Computed values

Q: What does PBEsol on r2SCAN+rVV10 geometries give for a shorted metal-ferroelectric-metal structure of Pca2_1 Hf0.5Zr0.5O2(001) with Mo(110) as top and bottom electrodes (8 cation planes thick, ordered alloy, bcc Mo strained to fit the film, abrupt single-domain model, polarization counted from cubic fluorite, with Ta in place of all the outermost cations and 1/2 O added for each outermost cation at its top interface, polarized away from the top interface) (remark: the same calculation in HSE06 missed its lab check)?
A: The electron barrier Φ_e at the interface with negative bound polarization charge is 1.74 eV, the electron Schottky barrier height with polarization pointing toward the interface is 1.23 eV, the depth of the valence-band maximum below the electrode Fermi level (P away from the interface) is 2.32 eV and the Schottky barrier for holes Φ_Bp (P toward the contact) is 2.83 eV.

Task: estimate the ωB97M-V//r2SCAN+rVV10 result for the reaction O-H* + HfCp(OMe)3 → O-Hf(C5H5)(OMe)2* + MeOH (HfCp(OMe)3 = (cyclopentadienyl)trimethoxohafnium) at a full inhibitor layer of acetic acid (bound by AcOH + OH* → C2H3O2* + H2O; 3.4 per nm²) on amorphous SiO2 with 4.1 OH per nm² (1.45 nm² cell) (remark: not checked against measurements; one patch of a glass that a learned potential made; the slab has a lower form).
Answer: TS energy relative to separated reactants -0.44 eV, activation barrier relative to the adsorbed state 0.48 eV, shift of the transition-state energy by the inhibitor, inhibited less uninhibited surface, each at its best site 0.63 eV, ΔE_rxn (separated reactants → adsorbed products) -0.78 eV and ΔE_r for non-interacting reactants going to non-interacting products -0.40 eV

Task: estimate the r²SCAN result for a Ga atom (bonded to 4 O; 3.10 Å from the defect) at an O vacancy (charge +2; the missing O was bonded to 1 In, 1 Ga and 2 Zn; nearest metals Zn at 2.1 Å, Zn at 2.3 Å, In at 2.5 Å, Zn at 3.0 Å and Ga at 3.1 Å) in melt-quenched amorphous InGaZnO4 (quench rate 3 K/ps) (remark: not checked against measurements; a learned potential made the glass; includes a lasting rearrangement of the glass; without the cell's charged background, about 0.2 eV higher per unit of positive charge; with the core hole its sign may differ).
Answer: initial-state ΔBE(Ga 1s) vs. the Ga mean in the defect-free film 0.01 eV and initial-state ΔBE(Ga 1s) vs. the same atom without the defect -0.16 eV

Task: estimate the rev-vdW-DF2 result for Ti(CH3)Cp adsorbed on Si-terminated C49-TiSi2(021) (axes a < c < b) (remark: this method missed its lab check).
Answer: formation energy relative to Ti(s), CH4(g) and H2(g) 3.85 eV